aqueous [Zn(CH2N5)(OH)(H2O)2], tetrahedral, singlet, ligand bound by 1 ring N; ligand, in any protonation state: 5-aminotetrazolate by ωB97M-V/SMD//B3LYP-D4 with 12 explicit outer waters => total IAO charge on the outer water molecules -0.10 e
aqueous [Fe(C$_5$H$_5$N)(H$_2$O)$_5$]³⁺ ion, octahedral, sextet, ligand bound by 1 ring N; ligand, in any protonation state: pyridine by ωB97M-V/SMD//B3LYP-D4 with 12 explicit outer waters => total IAO charge on the outer water molecules 0.87 e
[SiO$_2$F$_2$]²⁻ anion in water, tetrahedral, singlet by ωB97M-V/SMD//B3LYP-D4 with 12 explicit outer waters => total IAO charge on the outer water molecules -0.62 e
[Sb(C$_3$H$_2$O$_4$)(OH)$_2$(H$_2$O)]⁻(aq), seesaw, singlet, ligand bound by 1 carboxyl O; ligand, in any protonation state: malonate by ωB97M-V/SMD//B3LYP-D4 with 12 explicit outer waters => total IAO charge on the outer water molecules -0.43 e
aqueous [Fe(NH$_3$)$_6$]³⁺ ion, octahedral, doublet by ωB97M-V/SMD//B3LYP-D4 with 12 explicit outer waters => total IAO charge on the outer water molecules 0.37 e
[Co(C$_3$H$_2$O$_4$)(H$_2$O)$_4$]+ in aqueous media, octahedral, singlet, ligand bound by 2 carboxyl O; ligand, in any protonation state: malonate by ωB97M-V/SMD//B3LYP-D4 with 12 explicit outer waters (remark: a structure keeps a stray imaginary mode) => total IAO charge on the outer water molecules 0.50 e
aqueous [Ni(NO3)(H2O)5]⁺, octahedral, triplet, ligand bound by 1 O; ligand, in any protonation state: nitrate by ωB97M-V/SMD//B3LYP-D4 with 12 explicit outer waters => total IAO charge on the outer water molecules 0.40 e
aqueous [In(C$_2$H$_8$N$_2$)$_2$(H$_2$O)$_2$]³⁺ ion, octahedral, singlet, ligand bound by 4 amine N; ligand, in any protonation state: ethylenediamine by ωB97M-V/SMD//B3LYP-D4 with 12 explicit outer waters => total IAO charge on the outer water molecules 0.50 e